DFT results

Task: estimate the rev-vdW-DF2 result for the band of the skeletal bend at Al bonded to six O (mixed with the Hf-O stretch of O bonded to two Al and Hf; Al-O stretch of O bonded to two Al and Hf; one mode per cell) at the reacting site before the step O-H* + O-HfCl3* → (O)2HfCl2* + HCl (earlier: HfCl4 binds at O-H and loses Cl as HCl) on surface-hydroxylated α-Al₂O₃(0001) with bridge-bonded OH at an areal density of 15.3 nm⁻² (computational cell 1.4 nm² in area) (remark: such values missed their lab check in r2SCAN+rVV10).
Answer: harmonic vibrational wavenumber ν̃ 734 cm⁻¹

Q: What does DFT-PBEsol give for the band of the Si-H stretch of SiH bonded to Ge and two Si (one mode per cell) at the reacting site after the step GeH4(g) → GeH3* + H* (at the two atoms of one dimer (bare Si and bare Ge)) on Si(001)-2×1 with all other surface sites capped by H (computational cell 2.4 nm² in area) (remark: the product may have lower forms)?
A: The harmonic vibrational wavenumber ν̃ is 2094 cm⁻¹.

Task: estimate the HSE06 at r2SCAN's lattice result for the Ti(Si)–C(Si) pair in β-silicon nitride (charge -2, C1 symmetry, local vibrational mode: the highest of 2 found about its light atoms, mainly a stretch of N-C) (remark: the ground state's spin is unsure; the defect has a further local mode, which wasn't calculated; further local modes may be missing).
Answer: ω_harm 1219 cm⁻¹

Task: estimate the DFT-PBEsol result for the band of the antisymmetric Si-C stretch of CH3 bonded to Si (mixed with the skeletal bend at Si bonded to two C and two O; rock of CH3 bonded to Si; one mode per cell) at the reacting site after the step O-H* + O-SiMe2(NMe2)* → (O)2SiMe2* + HNMe2 (earlier: SiMe2(NMe2)2 binds at O-H and loses NMe2 as HNMe2) on a-SiO₂ surface at a coverage of 4.1 OH/nm² (computational cell 1.5 nm² in area) (remark: such values missed their lab check in r2SCAN+rVV10; one small patch, and a learned potential made the glass; the product may have lower forms).
Answer: harmonic vibrational wavenumber ν̃ 806 cm⁻¹

Q: What does ωB97X-D3(BJ) give for gaseous InI2⁻ (singlet, anion of: indium diiodide)?
A: The vibrational wavenumber in the harmonic approximation (mode 1 out of 3, lowest first) is 45 cm⁻¹, the vibrational wavenumber in the harmonic approximation (mode 2 out of 3, lowest first) is 143 cm⁻¹ and the vibrational wavenumber in the harmonic approximation (mode 3 out of 3, lowest first) is 152 cm⁻¹.

Q: What does rev-vdW-DF2 give for the band of the bend of OH bonded to Al (mixed with the Al-O stretch of OH bonded to Al; torsion of OH2 bonded to Al; the lower in wavenumber of 2 such; 7 modes per cell) on AlN(0001), with OH on three in four of the top Al atoms and H2O on the rest (1.0 nm² cell) (remark: the slab has an unscreened polarization field)?
A: The ω_harm (intensity-weighted mean) is 791 cm⁻¹.

Q: What does DFT-PBEsol give for the band of the torsion of OH bonded to Hf (the lower in wavenumber of 2 such; one mode per cell) at the reacting site after the step O-H* + HfI4 → O-HfI3* + HI on hydroxylated m-HfO₂(-111) surface (OH coverage: 2.3 nm⁻² terminal, 2.3 nm⁻² bridging) (computational cell 1.3 nm² in area) (remark: such values missed their lab check in r2SCAN+rVV10; the product may have lower forms; less sure, as it couples to atoms that were held)?
A: The harmonic vibrational wavenumber ν̃ is 451 cm⁻¹.

Q: What does RPBE at r2SCAN's lattice give for the Mg(Zr)–C(O) pair in m-zirconia (charge +4, at a 3-fold site of O, C1 symmetry, local vibrational mode: the highest of 3) (remark: its lab check passed, but had no case like this)?
A: The ω_harm is 1574 cm⁻¹.

Task: estimate the HSE06 at r2SCAN's lattice result for the Cᵢ–P(Si) pair in 4H-silicon carbide (4H polytype, charge -1, C1 but nearly Cs symmetry, local vibrational mode: the 3rd highest of 3, in a phonon gap) (remark: its lab check passed, but had no case like this).
Answer: ω_harm 669 cm⁻¹

Q: What does PBEsol at r2SCAN's lattice give for the Si(Ga)–Fe(Ga) pair in wurtzite gallium nitride (charge +1, C1 symmetry, local vibrational mode: the 3rd highest of 7) (remark: may lie within the host's longitudinal optical band)?
A: The ω_harm is 748 cm⁻¹.

Q: What does rev-vdW-DF2 give for the band of the skeletal bend at C bonded to two C and N (mixed with the skeletal bend at CH bonded to two C and Ru; the highest in wavenumber of 3 such; one mode per cell) at the reacting site after the step aniline → NHPh* + H* (aniline dissociates at a bond to H) on clean Ru(0001) (computational cell 1.0 nm² in area) (remark: such values missed their lab check in r2SCAN+rVV10; the product may have lower forms)?
A: The harmonic vibrational wavenumber ν̃ is 648 cm⁻¹.

Task: estimate the ωB97X-D3(BJ) result for gaseous TeO2Br (name: bromodioxotellurium).
Answer: vibrational wavenumber in the harmonic approximation (mode 1 out of 6, lowest first) 155 cm⁻¹, vibrational wavenumber in the harmonic approximation (mode 2 out of 6, lowest first) 182 cm⁻¹, vibrational wavenumber in the harmonic approximation (mode 3 out of 6, lowest first) 245 cm⁻¹, vibrational wavenumber in the harmonic approximation (mode 4 out of 6, lowest first) 282 cm⁻¹, vibrational wavenumber in the harmonic approximation (mode 5 out of 6, lowest first) 664 cm⁻¹ and vibrational wavenumber in the harmonic approximation (mode 6 out of 6, lowest first) 834 cm⁻¹

Q: What does DFT-PBEsol give for the band of the Ge-H stretch of GeH bonded to three Ge (2 modes per cell) at the reacting site after the step Ge-H* + MoO2Cl2 → Ge-MoO2Cl* + HCl on H–Ge(100)(2×1) with one Ge–H bond per dimer atom (computational cell 1.3 nm² in area) (remark: the product may have lower forms)?
A: The ω_harm (intensity-weighted mean) is 2014 cm⁻¹.